Computed values

1. loss of Cl from Al(N(CH₃)₂)2Cl* to form Al(N(CH₃)₂)2* + Cl* on the RuAl(110) facet with a mixed aluminum–ruthenium top layer: harmonic transition-state theory on r²SCAN+rVV10//rev-vdW-DF2 (remark: the same calculation in rev-vdW-DF2 missed its lab check on barriers; the slab's lower magnetic state isn't used) decadic logarithm of the forward rate coefficient in s⁻¹ at 200 °C 9.0, decadic logarithm of the forward rate coefficient in s⁻¹ at 300 °C 9.8, decadic logarithm of the forward rate coefficient in s⁻¹ at 400 °C 10.2, log10 of the reverse rate coefficient in s⁻¹ per surface site at 300 °C, for unit coverages of the reacting species 13.1, log₁₀ of the surface reaction probability per collision from the gas phase at 300 °C 0.0
2. amorphous Ga-Zn mixed oxide with a molar Ga-to-Zn ratio of 1:2, O atom (bonded to 4 Zn; 3.36 Å from the defect) at interstitial H (charge -1; as a hydroxyl; nearest metals Zn at 2.2 Å, Zn at 2.4 Å, Zn at 2.4 Å, Zn at 2.4 Å and Zn at 2.7 Å): LAK on r²SCAN geometries (remark: such values missed their lab check; a learned potential made the glass; metals trap two of the electrons, and in HSE06 such forms are almost never as stable as charge +1; includes a lasting rearrangement of the glass) C_Q(¹⁷O) -1.80 MHz
3. fluorinated monoclinic HfO2(-111), with 18.3 F per nm², one impact of a neutral 25 eV Ar atom, incident at 55° from the normal, on a line that passes 1.85 Å from F 1.2 Å above the top and 0.91 Å from F 0.9 Å above the top, slab at 0 K, depths below the host's highest atom, negative above it: r²SCAN molecular dynamics (remark: the total energy wasn't well conserved; one trajectory, not a mean) PE gain (t = 36.8 fs) 1.75 eV, PE gain (t = 42.9 fs) 2.30 eV, PE gain (t = 57.5 fs) 4.98 eV, PE gain (t = 66.9 fs) 11.24 eV, PE gain (t = 80.7 fs) 8.61 eV, PE gain (t = 130.1 fs) 12.47 eV
4. VN [P6̄m2], Ni diffusion via vacancies, substituting for N, as a complex with a vacant N site: optB86b-vdW on r²SCAN geometries (remark: not checked against measurements) solute–vacancy binding energy (positive = attractive) 0.72 eV
5. GaSb [F4̄3m], under uniaxial strain perpendicular to (100), in-plane lattice parameters fixed: r2SCAN bond distance r_Ga–Sb (bond with the largest elongation, ε_tensile = 15%) 2.796 angstrom, bond distance r_Ga–Sb (bond with the largest elongation, ε_tensile = 18%) 2.825 angstrom, bond distance r_Ga–Sb (bond with the largest elongation, ε_tensile = 21%) 2.855 angstrom, bond distance r_Ga–Sb (bond with the largest elongation, ε_tensile = 24%) 2.885 angstrom, bond distance r_Ga–Sb (bond with the largest elongation, ε_tensile = 27%) 2.915 angstrom, bond distance r_Ga–Sb (bond with the largest elongation, ε_tensile = 30%) 2.946 angstrom
6. complexation of aqueous Ru(OH)₄(H₂O)₂ by C₂H₈O₇P₂ to form Ru(C₂H₅O₇P₂)(OH)(H₂O)₂ plus 3 H₂O, ligand, in any protonation state: 1-hydroxyethane-1,1-diphosphonate: ωB97M-V/SMD//B3LYP-D4 with no outer waters (remark: not checked against measurements, and ωB97M-V/SMD's mean absolute error on binding constants is 9.3 log units) log10 equilibrium constant (25 °C) 17.6, standard Gibbs free energy of reaction at 25 °C -100.7 kJ/mol
7. adsorbate-free Mo (110) facet, intact adsorbed SiH3(NEt2), 0.89 nm⁻² coverage: r²SCAN on r²SCAN+rVV10 geometries (remark: at best metastable, as a reacted form is lower) work function with the adsorbate present 3.81 eV
8. Si(001) with an overlayer of Al₂O₃, O atom (bonded to 3 Al at 1.82 to 2.11 Å; 4.7 Å from the defect's centre; 6.7 Å into the amorphous Al2O3 from the interface) at an O vacancy (charge +2; 3.8 Å into the amorphous Al2O3 from the interface) in a stack: HSE06 ΔSCF (remark: atoms' shifts narrowly missed their lab check; one small model of the interface; includes a wider rearrangement of the stack; an unsure alignment) O 1s binding energy shift with respect to the same atom without the defect 1.61 eV